Relaxed structures from a DFT study of Ru on Zr's site at the coherent twin boundary through the cations on (111) in ZrN (Fm-3m)

They can include metastable forms and reference structures, such as a clean host or a free molecule. Learned potentials proposed many of the starting structures, and made any amorphous part.

A guest at one site (N126RuZr125, net moment 2.4 μB), relaxed in r2SCAN:
252
Lattice="9.7285 0 0 -4.8643 8.4252 0 0 0 37.2119" pbc="T T T"
Zr 1.621 0.936 1.263
Zr 4.863 0.94 1.275
Zr 8.108 0.94 1.275
Zr -0.003 3.742 1.275
Zr 3.245 3.742 1.275
Zr 6.486 3.745 1.268
Zr -1.625 6.552 1.275
Zr 1.621 6.553 1.256
Zr 4.868 6.552 1.275
N 0.001 1.871 2.591
N 3.241 1.871 2.591
N 6.486 1.869 2.583
N -1.619 4.682 2.583
N 1.621 4.678 2.579
N 4.862 4.682 2.583
N -3.243 7.491 2.591
N -0.002 7.49 2.579
N 3.245 7.49 2.579
Zr 0.008 0.004 3.917
Zr 3.235 0.004 3.917
Zr 1.621 2.799 3.917
Zr 4.876 2.815 3.91
Zr 8.096 2.815 3.91
Zr 0.006 5.62 3.907
Zr 3.237 5.62 3.907
Zr 6.486 5.604 3.91
Zr 1.621 8.418 3.907
N 1.621 6.553 5.222
N 1.621 0.936 5.273
N 4.853 0.945 5.259
N 8.118 0.945 5.259
N -0.002 3.731 5.259
N 3.245 3.731 5.259
N 6.486 3.745 5.266
N -1.634 6.558 5.259
N 4.877 6.558 5.259
Zr 1.621 4.715 6.532
Zr 0.03 7.472 6.532
Zr 3.213 7.472 6.532
Zr 0.017 1.863 6.59
Zr 3.226 1.863 6.59
Zr 6.486 1.873 6.562
Zr -1.622 4.68 6.562
Zr 4.865 4.68 6.562
Zr -3.243 7.508 6.59
N 6.486 0.005 7.849
N 1.621 2.89 7.816
N -0.004 5.614 7.849
N 3.247 5.614 7.849
N -1.551 8.384 7.816
N 4.793 8.384 7.816
N -1.598 2.795 7.86
N 4.841 2.795 7.86
N -3.243 5.644 7.86
Ru 1.621 0.936 9.247
Zr 4.846 0.911 9.247
Zr 8.125 0.911 9.247
Zr 0.031 3.742 9.247
Zr 3.212 3.742 9.247
Zr 6.486 3.745 9.247
Zr -1.609 6.581 9.247
Zr 1.621 6.553 9.247
Zr 4.851 6.581 9.247
N 6.486 0.005 10.645
N -1.598 2.795 10.634
N 4.841 2.795 10.634
N -3.243 5.644 10.634
N -0.004 5.614 10.645
N 3.247 5.614 10.645
N 1.621 2.89 10.678
N -1.551 8.384 10.678
N 4.793 8.384 10.678
Zr 0.017 1.863 11.904
Zr 3.226 1.863 11.904
Zr 6.486 1.873 11.932
Zr -1.622 4.68 11.932
Zr 4.865 4.68 11.932
Zr -3.243 7.508 11.904
Zr 1.621 4.715 11.962
Zr 0.03 7.472 11.962
Zr 3.213 7.472 11.962
N 1.621 0.936 13.221
N 4.853 0.945 13.235
N 8.118 0.945 13.235
N -0.002 3.731 13.235
N 3.245 3.731 13.235
N 6.486 3.745 13.228
N -1.634 6.558 13.235
N 4.877 6.558 13.235
N 1.621 6.553 13.272
Zr 0.008 0.004 14.577
Zr 3.235 0.004 14.577
Zr 1.621 2.799 14.577
Zr 4.876 2.815 14.584
Zr 8.096 2.815 14.584
Zr 0.006 5.62 14.587
Zr 3.237 5.62 14.587
Zr 6.486 5.604 14.584
Zr 1.621 8.418 14.587
N 0.001 1.871 15.903
N 3.241 1.871 15.903
N 6.486 1.869 15.911
N -1.619 4.682 15.911
N 1.621 4.678 15.915
N 4.862 4.682 15.911
N -3.243 7.491 15.903
N -0.002 7.49 15.915
N 3.245 7.49 15.915
Zr 1.621 0.936 17.231
Zr 4.863 0.94 17.219
Zr 8.108 0.94 17.219
Zr -0.003 3.742 17.219
Zr 3.245 3.742 17.219
Zr 6.486 3.745 17.226
Zr -1.625 6.552 17.219
Zr 1.621 6.553 17.238
Zr 4.868 6.552 17.219
N 6.486 0.001 18.548
N 1.621 2.811 18.548
N -0.001 5.616 18.548
N 3.244 5.616 18.548
N -1.619 8.424 18.548
N 4.862 8.424 18.548
N -1.622 2.809 18.552
N 4.865 2.809 18.552
N -3.243 5.616 18.552
Zr 0.001 1.872 19.876
Zr 3.242 1.872 19.876
Zr 6.486 1.869 19.877
Zr -1.619 4.682 19.877
Zr 1.621 4.68 19.878
Zr 4.861 4.682 19.877
Zr -3.243 7.49 19.876
Zr -0.001 7.489 19.878
Zr 3.244 7.489 19.878
N 1.621 0.936 21.194
N 4.863 0.937 21.192
N 8.109 0.937 21.192
N 0 3.743 21.192
N 3.243 3.743 21.192
N 6.486 3.745 21.188
N -1.623 6.554 21.192
N 1.621 6.553 21.191
N 4.866 6.554 21.192
Zr 6.486 0 22.513
Zr -1.622 2.809 22.512
Zr 1.621 2.811 22.512
Zr 4.865 2.809 22.512
Zr -3.243 5.616 22.512
Zr 0 5.617 22.513
Zr 3.243 5.617 22.513
Zr -1.619 8.424 22.512
Zr 4.862 8.424 22.512
N 0 1.872 23.862
N 3.242 1.872 23.862
N 6.486 1.871 23.863
N -1.62 4.681 23.863
N 1.621 4.679 23.864
N 4.863 4.681 23.863
N -3.243 7.489 23.862
N -0.001 7.49 23.864
N 3.244 7.49 23.864
Zr 1.621 0.936 25.171
Zr 4.865 0.936 25.172
Zr 8.107 0.936 25.172
Zr 0 3.745 25.172
Zr 3.243 3.745 25.172
Zr 6.486 3.745 25.168
Zr -1.621 6.552 25.172
Zr 1.621 6.553 25.168
Zr 4.864 6.552 25.172
N -0.001 0 26.451
N 3.243 0 26.451
N 6.486 0 26.451
N -1.622 2.809 26.451
N 1.621 2.809 26.451
N 4.865 2.809 26.451
N -3.243 5.616 26.451
N 0 5.617 26.451
N 3.243 5.617 26.451
Zr 0 1.872 27.853
Zr 3.243 1.872 27.853
Zr 6.486 1.872 27.853
Zr -1.622 4.681 27.853
Zr 1.621 4.681 27.853
Zr 4.864 4.681 27.853
Zr -3.243 7.489 27.853
Zr 0.001 7.489 27.853
Zr 3.242 7.489 27.853
N -0.001 0 29.255
N 3.243 0 29.255
N 6.486 0 29.254
N -1.622 2.809 29.255
N 1.621 2.809 29.255
N 4.865 2.809 29.255
N -3.243 5.616 29.255
N 0 5.617 29.254
N 3.243 5.617 29.254
Zr 1.621 0.936 30.535
Zr 4.865 0.936 30.533
Zr 8.107 0.936 30.533
Zr 0 3.745 30.533
Zr 3.243 3.745 30.533
Zr 6.486 3.745 30.538
Zr -1.621 6.552 30.533
Zr 1.621 6.553 30.538
Zr 4.864 6.552 30.533
N 0 1.872 31.844
N 3.242 1.872 31.844
N 6.486 1.871 31.842
N -1.62 4.681 31.842
N 1.621 4.679 31.842
N 4.863 4.681 31.842
N -3.243 7.489 31.844
N -0.001 7.49 31.842
N 3.244 7.49 31.842
Zr 6.486 0 33.193
Zr -1.622 2.809 33.193
Zr 1.621 2.811 33.194
Zr 4.865 2.809 33.193
Zr -3.243 5.616 33.193
Zr 0 5.617 33.193
Zr 3.243 5.617 33.193
Zr -1.619 8.424 33.194
Zr 4.862 8.424 33.194
N 1.621 0.936 34.512
N 4.863 0.937 34.514
N 8.109 0.937 34.514
N 0 3.743 34.514
N 3.243 3.743 34.514
N 6.486 3.745 34.518
N -1.623 6.554 34.514
N 1.621 6.553 34.515
N 4.866 6.554 34.514
Zr 0.001 1.872 35.829
Zr 3.242 1.872 35.829
Zr 6.486 1.869 35.829
Zr -1.619 4.682 35.829
Zr 1.621 4.68 35.827
Zr 4.861 4.682 35.829
Zr -3.243 7.49 35.829
Zr -0.001 7.489 35.827
Zr 3.244 7.489 35.827
N 6.486 0.001 37.158
N -1.622 2.809 37.154
N 1.621 2.811 37.158
N 4.865 2.809 37.154
N -3.243 5.616 37.154
N -0.001 5.616 37.158
N 3.244 5.616 37.158
N -1.619 8.424 37.158
N 4.862 8.424 37.158

A guest at one site (N126RuZr125), relaxed in r2SCAN:
252
Lattice="9.7285 0 0 -4.8643 8.4252 0 0 0 37.2119" pbc="T T T"
Zr 1.63 0.941 1.286
Zr 4.855 0.941 1.286
Zr 8.107 0.935 1.289
Zr 3.243 3.734 1.286
Zr -0.012 3.751 1.276
Zr 6.497 3.751 1.276
Zr -1.621 6.539 1.276
Zr 1.623 6.554 1.289
Zr 4.863 6.554 1.289
N 0.02 1.878 2.61
N 3.243 1.872 2.616
N 6.466 1.878 2.61
N -1.621 4.681 2.607
N 1.626 4.66 2.61
N 4.859 4.66 2.61
N -3.228 7.504 2.61
N -0.015 7.504 2.61
N 3.243 7.489 2.566
Zr 3.243 0.016 3.941
Zr 1.635 2.8 3.941
Zr 4.85 2.8 3.941
Zr 8.107 2.806 3.916
Zr 0.002 5.618 3.916
Zr 6.483 5.618 3.916
Zr 3.243 5.669 3.884
Zr 1.666 8.399 3.884
Zr 4.819 8.399 3.884
N 1.592 0.919 5.238
N 4.893 0.919 5.238
N 3.243 3.778 5.238
N 8.107 0.953 5.272
N 0.01 3.739 5.27
N 6.476 3.739 5.27
N 1.607 6.544 5.272
N 4.879 6.544 5.272
N -1.621 6.565 5.27
Ru 3.243 1.872 6.411
Zr 0.032 1.872 6.583
Zr 6.453 1.872 6.583
Zr -1.621 4.681 6.574
Zr 1.638 4.653 6.583
Zr 4.848 4.653 6.583
Zr -3.227 7.517 6.583
Zr -0.016 7.517 6.583
Zr 3.243 7.489 6.552
N 0.005 0.003 7.843
N 6.481 0.003 7.843
N 3.243 0.063 7.815
N 1.676 2.777 7.815
N 4.81 2.777 7.815
N 8.107 2.798 7.835
N 0.009 5.622 7.835
N 3.243 5.611 7.843
N 6.477 5.622 7.835
Zr 1.636 0.944 9.23
Zr 4.85 0.944 9.23
Zr 8.107 0.933 9.234
Zr 3.243 3.728 9.23
Zr 1.624 6.555 9.234
Zr 4.861 6.555 9.234
Zr -0.017 3.754 9.255
Zr 6.503 3.754 9.255
Zr -1.621 6.533 9.255
N 0.001 0.001 10.646
N 6.484 0.001 10.646
N -1.621 2.813 10.642
N 1.613 2.813 10.63
N 4.873 2.813 10.63
N -3.239 5.614 10.642
N -0.004 5.614 10.642
N 3.243 5.615 10.646
N -1.621 8.415 10.63
Zr 0.001 1.872 11.91
Zr 3.243 1.872 11.909
Zr 6.484 1.872 11.91
Zr -1.621 4.681 11.947
Zr 1.623 4.68 11.91
Zr 4.863 4.68 11.91
Zr -3.243 7.491 11.91
Zr 0 7.491 11.91
Zr 3.243 7.489 11.928
N 1.62 0.936 13.226
N 4.865 0.936 13.226
N 8.107 0.937 13.227
N 0.004 3.742 13.229
N 3.243 3.746 13.226
N 6.481 3.742 13.229
N -1.621 6.558 13.229
N 1.62 6.552 13.227
N 4.865 6.552 13.227
Zr 0.002 0.001 14.582
Zr 6.484 0.001 14.582
Zr 1.618 2.81 14.58
Zr 4.868 2.81 14.58
Zr 8.107 2.803 14.583
Zr 0.005 5.619 14.583
Zr 3.243 5.615 14.582
Zr 6.481 5.619 14.583
Zr -1.621 8.421 14.58
N 0.001 1.872 15.903
N 3.243 1.872 15.897
N 6.485 1.872 15.903
N -1.621 4.681 15.9
N 1.622 4.68 15.903
N 4.864 4.68 15.903
N -3.242 7.49 15.903
N -0.001 7.49 15.903
N 3.243 7.489 15.9
Zr 1.622 0.937 17.214
Zr 4.864 0.937 17.214
Zr 8.107 0.937 17.214
Zr 0.001 3.744 17.217
Zr 3.243 3.744 17.214
Zr 6.485 3.744 17.217
Zr -1.621 6.554 17.217
Zr 1.62 6.552 17.214
Zr 4.865 6.552 17.214
N -0.001 0 18.544
N 3.243 0.001 18.545
N 6.486 0 18.544
N -1.621 2.809 18.545
N 1.622 2.808 18.545
N 4.863 2.808 18.545
N -3.243 5.617 18.545
N 0 5.617 18.545
N 3.243 5.618 18.544
Zr 0 1.872 19.875
Zr 3.243 1.872 19.873
Zr 6.486 1.872 19.875
Zr -1.621 4.681 19.874
Zr 1.622 4.681 19.875
Zr 4.864 4.681 19.875
Zr -3.243 7.489 19.875
Zr 0 7.489 19.875
Zr 3.243 7.489 19.877
N 1.622 0.936 21.188
N 4.864 0.936 21.188
N 8.107 0.936 21.189
N 0 3.745 21.188
N 3.243 3.744 21.188
N 6.486 3.745 21.188
N -1.621 6.552 21.188
N 1.621 6.553 21.189
N 4.864 6.553 21.189
Zr 0 0 22.51
Zr 3.243 0.001 22.51
Zr 6.486 0 22.51
Zr -1.621 2.809 22.51
Zr 1.622 2.808 22.51
Zr 4.863 2.808 22.51
Zr -3.242 5.616 22.51
Zr -0.001 5.616 22.51
Zr 3.243 5.617 22.51
N 0 1.872 23.862
N 3.243 1.872 23.864
N 6.485 1.872 23.862
N -1.621 4.681 23.862
N 1.622 4.681 23.862
N 4.864 4.681 23.862
N -3.243 7.49 23.862
N 0 7.49 23.862
N 3.243 7.489 23.863
Zr 1.622 0.936 25.172
Zr 4.864 0.936 25.172
Zr 8.107 0.936 25.171
Zr -0.001 3.745 25.17
Zr 3.243 3.744 25.172
Zr 6.487 3.745 25.17
Zr -1.621 6.552 25.17
Zr 1.621 6.553 25.171
Zr 4.864 6.553 25.171
N 0 0 26.452
N 3.243 0 26.454
N 6.486 0 26.452
N -1.621 2.809 26.454
N 1.622 2.808 26.454
N 4.864 2.808 26.454
N -3.242 5.617 26.454
N 0 5.617 26.454
N 3.243 5.617 26.452
Zr 0 1.872 27.856
Zr 3.243 1.872 27.857
Zr 6.486 1.872 27.856
Zr -1.621 4.681 27.857
Zr 1.622 4.681 27.856
Zr 4.864 4.681 27.856
Zr -3.243 7.489 27.856
Zr 0 7.489 27.856
Zr 3.243 7.489 27.857
N 3.243 0.001 29.261
N 6.486 0 29.258
N 9.728 0 29.258
N -1.621 2.808 29.259
N 1.622 2.808 29.261
N 4.864 2.808 29.261
N -3.244 5.617 29.259
N 0.001 5.617 29.259
N 3.243 5.618 29.258
Zr 1.618 0.934 30.537
Zr 4.868 0.934 30.537
Zr 8.107 0.937 30.539
Zr 0.001 3.744 30.536
Zr 3.243 3.749 30.537
Zr 6.485 3.744 30.536
Zr -1.621 6.554 30.536
Zr 1.62 6.552 30.539
Zr 4.865 6.552 30.539
N 0.003 1.875 31.847
N 3.243 1.872 31.846
N 6.483 1.875 31.847
N 1.621 4.677 31.847
N 4.865 4.677 31.847
N -3.239 7.49 31.847
N -0.004 7.49 31.847
N 3.243 7.489 31.848
N -1.621 4.681 31.852
Zr 0 0 33.202
Zr 6.486 0 33.202
Zr 1.621 2.809 33.205
Zr 4.865 2.809 33.205
Zr 8.107 2.8 33.203
Zr 0.007 5.621 33.203
Zr 3.243 5.617 33.202
Zr 6.478 5.621 33.203
Zr -1.621 8.424 33.205
N 1.619 0.935 34.521
N 4.867 0.935 34.521
N 8.107 0.941 34.526
N -0.004 3.747 34.52
N 3.243 3.748 34.521
N 6.489 3.747 34.52
N -1.621 6.549 34.52
N 1.618 6.551 34.526
N 4.868 6.551 34.526
Zr 0.004 1.876 35.838
Zr 3.243 1.872 35.835
Zr 6.482 1.876 35.838
Zr -1.621 4.681 35.838
Zr 1.62 4.675 35.838
Zr 4.866 4.675 35.838
Zr -3.238 7.49 35.838
Zr -0.005 7.49 35.838
Zr 3.243 7.489 35.812
N 1.619 2.81 37.171
N 4.866 2.81 37.171
N 8.107 2.799 37.161
N 0.008 5.621 37.161
N 3.243 5.621 37.161
N 6.478 5.621 37.161
N -1.621 8.423 37.171
N 1.625 8.423 37.161
N 4.861 8.423 37.161

A guest at one site (N126RuZr125), relaxed in r2SCAN:
252
Lattice="9.7285 0 0 -4.8643 8.4252 0 0 0 37.2119" pbc="T T T"
Zr 1.61 0.929 1.294
Zr 4.864 0.943 1.29
Zr 8.119 0.929 1.294
Zr 3.249 3.741 1.29
Zr 6.48 3.741 1.29
Zr 0 3.787 1.26
Zr -1.585 6.532 1.26
Zr 1.585 6.532 1.26
Zr 4.864 6.567 1.294
N 0 1.837 2.616
N 3.235 1.868 2.593
N 6.494 1.868 2.593
N -1.626 4.678 2.595
N 1.626 4.678 2.595
N 4.864 4.69 2.593
N -3.273 7.507 2.616
N 0 7.495 2.595
N 3.273 7.507 2.616
Zr 3.228 -0.001 3.897
Zr 6.5 -0.001 3.897
Zr -1.614 2.796 3.897
Zr 1.614 2.796 3.897
Zr 4.864 2.808 3.915
Zr -3.25 5.63 3.897
Zr 0 5.617 3.909
Zr 3.25 5.63 3.897
Ru 0 0 3.989
N 1.624 0.938 5.242
N 8.104 0.938 5.242
N 0 3.732 5.247
N 4.864 6.55 5.242
N -1.632 6.559 5.247
N 1.632 6.559 5.247
N 4.864 0.933 5.25
N 3.24 3.746 5.25
N 6.488 3.746 5.25
Zr 0 1.863 6.538
Zr -3.251 7.494 6.538
Zr 3.251 7.494 6.538
Zr 3.266 1.885 6.586
Zr 6.463 1.885 6.586
Zr -1.621 4.681 6.551
Zr 1.621 4.681 6.551
Zr 4.864 4.654 6.586
Zr 0 7.488 6.551
N 0 0 7.82
N -1.614 2.799 7.822
N 1.614 2.799 7.822
N 4.864 2.808 7.846
N -3.247 5.628 7.822
N 0 5.617 7.832
N 3.247 5.628 7.822
N -1.633 8.423 7.822
N 1.633 8.423 7.822
Zr 1.619 0.935 9.23
Zr 4.864 0.931 9.234
Zr 8.11 0.935 9.23
Zr 0 3.745 9.232
Zr 3.238 3.747 9.234
Zr 6.491 3.747 9.234
Zr -1.621 6.553 9.232
Zr 1.621 6.553 9.232
Zr 4.864 6.556 9.23
N 0 0 10.635
N 3.242 0.002 10.634
N 6.487 0.002 10.634
N 1.623 2.806 10.634
N 4.864 2.808 10.639
N 8.106 2.806 10.634
N 0 5.617 10.635
N 3.245 5.617 10.634
N 6.483 5.617 10.634
Zr 0 1.874 11.918
Zr 3.243 1.873 11.923
Zr 6.485 1.873 11.923
Zr -1.62 4.681 11.922
Zr 1.62 4.681 11.922
Zr 4.864 4.68 11.923
Zr -3.242 7.488 11.918
Zr 0 7.488 11.922
Zr 3.242 7.488 11.918
N 1.62 0.936 13.227
N 4.864 0.936 13.228
N 8.108 0.936 13.227
N 0 3.743 13.227
N 3.242 3.745 13.228
N 6.486 3.745 13.228
N -1.622 6.553 13.227
N 1.622 6.553 13.227
N 4.864 6.554 13.227
Zr 0 0 14.579
Zr 3.243 0 14.579
Zr 6.485 0 14.579
Zr -1.621 2.809 14.579
Zr 1.621 2.809 14.579
Zr 4.864 2.808 14.58
Zr -3.242 5.617 14.579
Zr 0 5.617 14.579
Zr 3.242 5.617 14.579
N 0 1.873 15.902
N 3.243 1.872 15.903
N 6.486 1.872 15.903
N -1.621 4.681 15.903
N 1.621 4.681 15.903
N 4.864 4.68 15.903
N -3.242 7.489 15.902
N 0 7.489 15.903
N 3.242 7.489 15.902
Zr 1.621 0.936 17.216
Zr 4.864 0.936 17.216
Zr 8.108 0.936 17.216
Zr 0 3.744 17.217
Zr 3.243 3.744 17.216
Zr 6.486 3.744 17.216
Zr -1.622 6.553 17.217
Zr 1.622 6.553 17.217
Zr 4.864 6.553 17.216
N 0 0 18.547
N 3.243 0 18.546
N 6.485 0 18.546
N -1.622 2.808 18.546
N 1.622 2.808 18.546
N 4.864 2.808 18.547
N -3.243 5.616 18.546
N 0 5.617 18.545
N 3.243 5.616 18.546
Zr 0 1.873 19.876
Zr 3.242 1.872 19.876
Zr 6.486 1.872 19.876
Zr -1.62 4.681 19.876
Zr 1.62 4.681 19.876
Zr 4.864 4.681 19.876
Zr -3.243 7.489 19.876
Zr 0 7.488 19.876
Zr 3.243 7.489 19.876
N 1.621 0.936 21.189
N 4.864 0.936 21.188
N 8.107 0.936 21.189
N 0 3.744 21.19
N 3.243 3.744 21.188
N 6.486 3.744 21.188
N -1.622 6.553 21.19
N 1.622 6.553 21.19
N 4.864 6.553 21.189
Zr 0 0 22.512
Zr 3.243 0.001 22.512
Zr 6.485 0.001 22.512
Zr -1.622 2.808 22.512
Zr 1.622 2.808 22.512
Zr 4.864 2.808 22.513
Zr -3.243 5.616 22.512
Zr 0 5.617 22.511
Zr 3.243 5.616 22.512
N 0 1.872 23.865
N 3.242 1.872 23.865
N 6.486 1.872 23.865
N -1.621 4.681 23.865
N 1.621 4.681 23.865
N 4.864 4.681 23.865
N -3.243 7.489 23.865
N 0 7.489 23.865
N 3.243 7.489 23.865
Zr 1.621 0.936 25.175
Zr 4.864 0.937 25.173
Zr 8.107 0.936 25.175
Zr 0 3.745 25.174
Zr 3.243 3.744 25.173
Zr 6.485 3.744 25.173
Zr -1.621 6.553 25.174
Zr 1.621 6.553 25.174
Zr 4.864 6.553 25.175
N 0 0 26.453
N 3.243 0 26.455
N 6.486 0 26.455
N -1.621 2.809 26.455
N 1.621 2.809 26.455
N 4.864 2.808 26.457
N -3.243 5.617 26.455
N 0 5.617 26.456
N 3.243 5.617 26.455
Zr 0 1.872 27.857
Zr 3.243 1.872 27.857
Zr 6.486 1.872 27.857
Zr -1.622 4.68 27.859
Zr 1.622 4.68 27.859
Zr 4.864 4.681 27.857
Zr -3.243 7.489 27.857
Zr 0 7.49 27.859
Zr 3.243 7.489 27.857
N 0 0 29.262
N 3.242 0.001 29.261
N 6.486 0.001 29.261
N -1.622 2.807 29.261
N 1.622 2.807 29.261
N 4.864 2.808 29.264
N -3.244 5.617 29.261
N 0 5.617 29.264
N 3.244 5.617 29.261
Zr 1.623 0.937 30.54
Zr 4.864 0.933 30.541
Zr 8.106 0.937 30.54
Zr 0 3.746 30.541
Zr 3.24 3.746 30.541
Zr 6.488 3.746 30.541
Zr -1.62 6.552 30.541
Zr 1.62 6.552 30.541
Zr 4.864 6.551 30.54
N 0 1.873 31.85
N -3.243 7.489 31.85
N 3.243 7.489 31.85
N 3.244 1.873 31.851
N 6.485 1.873 31.851
N -1.627 4.678 31.85
N 1.627 4.678 31.85
N 4.864 4.68 31.851
N 0 7.495 31.85
Zr 0 0 33.209
Zr -1.619 2.809 33.205
Zr 1.619 2.809 33.205
Zr 4.864 2.808 33.204
Zr -3.241 5.618 33.205
Zr 0 5.617 33.191
Zr 3.241 5.618 33.205
Zr -1.622 8.423 33.205
Zr 1.622 8.423 33.205
N 1.625 0.938 34.524
N 4.864 0.936 34.523
N 8.104 0.938 34.524
N 0 3.743 34.528
N 3.243 3.745 34.523
N 6.486 3.745 34.523
N 4.864 6.549 34.524
N -1.623 6.554 34.528
N 1.623 6.554 34.528
Zr 0 1.864 35.841
Zr 3.241 1.871 35.841
Zr 6.488 1.871 35.841
Zr -1.623 4.68 35.84
Zr 1.623 4.68 35.84
Zr 4.864 4.683 35.841
Zr -3.25 7.493 35.841
Zr 0 7.491 35.84
Zr 3.25 7.493 35.841
N 0 5.617 37.141
N 0 0 37.173
N -1.616 2.804 37.176
N 1.616 2.804 37.176
N 4.864 2.808 37.16
N -3.244 5.624 37.176
N 3.244 5.624 37.176
N -1.628 8.423 37.176
N 1.628 8.423 37.176
